Calculated properties

crystal  symmetry  theory  spin Hall conductivity (HSE06) [ħ/e S/cm]  HSE06 intrinsic SHC for a spin current polarized along its flow direction [ħ/e S/cm]
IrGaGe  C2/m  HSE06, intrinsic part, bands filled at 300 K  416  223